DFT results

GGA-PBEsol gives Mg substituting for Al (11-fold site) in Cu2Al3 (P-3m1) (1 in 18) a substitution energy of -0.01 eV.

HSE12s predicts that Ca6Pd5Ag (Cmmm, No. 65) has a density of states within about 0.4 eV of the Fermi energy of 0.295 states/eV per atom.

MS0 predicts that RbK2Br3 (P1, No. 1) has an enthalpy of mixing ΔH_mix from the R3m end members RbBr and KBr of 4.696 meV atom⁻¹.

HSE gives a neutral interstitial Li atom in MgSc6HfN8 (C2/m, No. 12) (48-atom cell, chemical potentials of the pure elements) (remark: doubtful: it includes the strain energy of another functional's geometry) an energy of formation of 2.40 eV.

MACE-MPA-0 (machine-learned potential) gives a CsCrSe2(11-20) slab (R-3m, No. 166) (7.7 Å slab) a surface energy per unit area of 0.24 J/m².

optPBE-vdW predicts that a Ti dopant on a Sc site in ScCu5 (F-43m, No. 216) (substituted fraction x = 1/4) has a density of states within about 0.4 eV of the Fermi energy of 0.547 states/eV per atom.

r²SCAN gives Sn substituting for Ga in Sc3GaN4 (C2/m) (1 in 4) a substitution energy of 1.25 eV.

r²SCAN predicts that a Pt dopant on a Si site in Co2FeSi (Fm-3m, No. 225) (substituted fraction x = 1/8) has a DOS spin polarization near EF of 6.76 % and a max. atomic spin moment ms of 3.021 Bohr magnetons.